formula & case & functional & remark & tanh-profile domain wall width, 2ξ [angstrom] \\
\hline
180° DW on (110) in tetragonal PbTiO3 & in-plane strain η1 = η2 = -1% (Voigt), polar axis along 3 & r2SCAN+rVV10 & this method missed its lab check & 2.5 \\